DFT results

2H-aluminum nitride, Si dopant on a N site (Si_N), charge +2, spin 3/2, about C3v symmetry, nucleus: Al with 4 N at 1.86 to 2.11 Å, 1 Si at 2.42 Å and 3 Al at 2.61 Å, 2.42 Å from the atom with the most spin by DD-PBE0 on HSE06 geometries (remark: the isotropic part lacks core polarization) → isotropic component of the aluminum-27 hyperfine interaction -14.7 MHz, axial part b of the aluminum-27 hyperfine interaction (A∥ = A_iso + 2b) 3.05 MHz
sapphire (aluminum oxide), Cr dopant on an Al site (Cr_Al), charge 0, spin 3/2, about C3 symmetry, nucleus: Al with 6 O at 1.85 to 1.97 Å, 2.8 Å from the atom with the most spin, mean of 3 alike by DD-PBE0 on HSE06 geometries (remark: the isotropic part lacks core polarization) → isotropic component of the aluminum-27 hyperfine interaction 3.14 MHz, axial part b of the aluminum-27 hyperfine interaction (A∥ = A_iso + 2b) 0.91 MHz